RuLiP [#189]
functional: DFT (PBE)
formation energy per atom: -0.6 eV/atom

SnSi$_{5}$C$_{6}$ [#5], at a pressure of 10 GPa
functional: r2SCAN meta-GGA
calculated minimum direct band gap: 1.845 eV